{"compound": "Ba₃HfO₉Sn₂", "space_group": "P4/mmm", "method": "DFT-r2SCAN", "crystal density [g/cm³]": 7.543, "average nearest-neighbor distance [Å]": 2.238, "lattice constant a [Å]": 4.154, "c lattice constant [Å]": 12.40, "average distance from the Sn site to its 6 nearest neighbors [Å]": 2.070}
{"compound": "Fe2NiPdB4", "space_group": "Pm", "method": "DFT-PBEsol", "crystal density [g/cm³]": 8.016, "average nearest-neighbor distance [Å]": 1.964, "lattice constant a [Å]": 4.005, "lattice constant b [Å]": 3.067, "c lattice constant [Å]": 5.399, "interaxial angle β in the conventional cell [°]": 91.40}